Calculated properties

| formula | symmetry | system | functional | result |
|---|---|---|---|---|
| Al4PtSi | R-3m, No. 166 | - | r2SCAN | V/N 17.5 Å³ per atom |
| Al2CO | R-3m, No. 166 | (10-10) biaxial strain, ε = +2.25% | PET-OMat-S (machine-learned potential) | E_strain 11.83 meV/atom; mean in-plane stress σ∥ (positive = tensile) 7.846 GPa |